Calculated properties

[PBEsol + harmonic transition-state theory on rescaled r²SCAN geometries and vibrations] NiSi [#62], diffusion of interstitial nitrogen, ∥ [100], fastest axis (remark: not checked against measurements; one hop wasn't confirmed by a DFT saddle, so a barrier may be higher; reaching this path from the most stable site may cost more): log10 of the diffusivity in m²/s (100 °C) = -17.4, log10 of the diffusivity in m²/s (400 °C) = -12.7, log10 of the diffusivity in m²/s (800 °C) = -10.5, activation energy of diffusion (Arrhenius slope at 400 °C) = 0.79 eV, log10 of the diffusion prefactor D0 in m²/s (400 °C) = -6.8
[r²SCAN + harmonic transition-state theory] CW2 [#162], diffusion of interstitial hydrogen, quantum tunneling not included, direction of highest diffusivity, lying in the (001) plane (remark: not checked against measurements; most of the impurity would be trapped at vacancies, so a measured diffusivity would be lower; reaching this path from the most stable site may cost more): log10 of the diffusivity in m²/s (100 °C) = -12.2, log10 of the diffusivity in m²/s (400 °C) = -9.8, log10 of the diffusivity in m²/s (800 °C) = -8.8, activation energy of diffusion (Arrhenius slope at 400 °C) = 0.38 eV, log10 of the diffusion prefactor D0 in m²/s (400 °C) = -7.0
[r²SCAN+rVV10 + harmonic transition-state theory on rescaled r²SCAN geometries and vibrations] Si2Ti [#70], diffusion of interstitial boron, parallel to [010], the direction of most rapid migration, axes a, b, c in order of increasing length (remark: not checked against measurements): log10 of the diffusivity in m²/s (100 °C) = -29.1, log10 of the diffusivity in m²/s (400 °C) = -18.7, log10 of the diffusivity in m²/s (800 °C) = -13.9, activation energy of diffusion (Arrhenius slope at 400 °C) = 1.72 eV, log10 of the diffusion prefactor D0 in m²/s (400 °C) = -5.8
[RPBE + harmonic transition-state theory on rescaled r²SCAN geometries and vibrations] Ni2Si [#62], diffusion of interstitial carbon, slowest direction, parallel to [100] (remark: not checked against measurements): log10 of the diffusivity in m²/s (100 °C) = -23.5, log10 of the diffusivity in m²/s (400 °C) = -15.6, log10 of the diffusivity in m²/s (800 °C) = -11.9, activation energy of diffusion (Arrhenius slope at 400 °C) = 1.32 eV, log10 of the diffusion prefactor D0 in m²/s (400 °C) = -5.8
[PBEsol + harmonic transition-state theory on rescaled r²SCAN geometries and vibrations] Ir [#225], diffusion of interstitial oxygen (remark: the same calculation in r2SCAN missed its lab check on diffusivities; most of the impurity would be trapped at vacancies, so a measured diffusivity would be lower): log10 of the diffusivity in m²/s (100 °C) = -37.8, log10 of the diffusivity in m²/s (400 °C) = -23.7, log10 of the diffusivity in m²/s (800 °C) = -17.1, activation energy of diffusion (Arrhenius slope at 400 °C) = 2.35 eV, log10 of the diffusion prefactor D0 in m²/s (400 °C) = -6.1
[PBEsol + harmonic transition-state theory on rescaled r²SCAN geometries and vibrations] AlIr [#221], diffusion of interstitial chlorine (remark: not checked against measurements; the real crystal is probably full of vacancies, unlike this ideal one; the small cell strains the interstitial, raising its energy; the small cell strains the saddle, raising its energy; most of the impurity would be trapped at vacancies, so a measured diffusivity would be lower): log10 of the diffusivity in m²/s (100 °C) = -14.8, log10 of the diffusivity in m²/s (400 °C) = -11.3, log10 of the diffusivity in m²/s (800 °C) = -9.6, activation energy of diffusion (Arrhenius slope at 400 °C) = 0.59 eV, log10 of the diffusion prefactor D0 in m²/s (400 °C) = -6.8
[r²SCAN + harmonic transition-state theory] Ti [#194], diffusion of interstitial carbon, slowest direction, parallel to [001] (remark: this method missed its lab check on diffusivities): log10 of the diffusivity in m²/s (100 °C) = -34.5, log10 of the diffusivity in m²/s (400 °C) = -21.8, log10 of the diffusivity in m²/s (800 °C) = -15.8, activation energy of diffusion (Arrhenius slope at 400 °C) = 2.12 eV, log10 of the diffusion prefactor D0 in m²/s (400 °C) = -5.8
[r²SCAN + harmonic transition-state theory] V [#229], diffusion of interstitial carbon (remark: this method missed its lab check on diffusivities; run without spin, though r2SCAN would give the crystal moments): log10 of the diffusivity in m²/s (100 °C) = -21.7, log10 of the diffusivity in m²/s (400 °C) = -15.0, log10 of the diffusivity in m²/s (800 °C) = -11.9, activation energy of diffusion (Arrhenius slope at 400 °C) = 1.12 eV, log10 of the diffusion prefactor D0 in m²/s (400 °C) = -6.6
[RPBE + harmonic transition-state theory on rescaled r²SCAN geometries and vibrations] NiAl [Pm-3m], B migration by the interstitial mechanism (remark: not checked against measurements; one hop wasn't confirmed by a DFT saddle, so a barrier may be higher; a lower path may have been missed; most of the impurity would be trapped at vacancies, so a measured diffusivity would be lower): log10 of the diffusivity in m²/s (100 °C) = -9.6, log10 of the diffusivity in m²/s (400 °C) = -8.5, log10 of the diffusivity in m²/s (800 °C) = -8.1, activation energy of diffusion (Arrhenius slope at 400 °C) = 0.17 eV, log10 of the diffusion prefactor D0 in m²/s (400 °C) = -7.3
[PBEsol + harmonic transition-state theory on rescaled r²SCAN geometries and vibrations] Ta2C [P-3m1], H migration by the interstitial mechanism, no tunneling, in the slowest direction, along [001] (remark: not checked against measurements): log10 of the diffusivity in m²/s (100 °C) = -44.2, log10 of the diffusivity in m²/s (400 °C) = -26.8, log10 of the diffusivity in m²/s (800 °C) = -18.8, activation energy of diffusion (Arrhenius slope at 400 °C) = 2.89 eV, log10 of the diffusion prefactor D0 in m²/s (400 °C) = -5.2
[RPBE + harmonic transition-state theory on rescaled r²SCAN geometries and vibrations] an extra F atom in amorphous Ta4N5, mean over cells, no tunneling (remark: not checked against measurements; a most stable site has a host atom moved to another place, and a lower one may have been missed; an unconverged hop may be higher; for H in metallic glasses such barriers are mostly above the measured ones; a learned potential made the glass; may be off by several orders of magnitude): log10 of the diffusivity in m²/s (25 °C) = -54.4, log10 of the diffusivity in m²/s (100 °C) = -44.8, log10 of the diffusivity in m²/s (400 °C) = -27.9
[RPBE + harmonic transition-state theory] Co [Fm-3m], C migration by the interstitial mechanism, ferromagnetic (remark: this method missed its lab check on diffusivities): log10 of the diffusivity in m²/s (100 °C) = -29.6, log10 of the diffusivity in m²/s (400 °C) = -18.9, log10 of the diffusivity in m²/s (800 °C) = -13.9, activation energy of diffusion (Arrhenius slope at 400 °C) = 1.78 eV, log10 of the diffusion prefactor D0 in m²/s (400 °C) = -5.5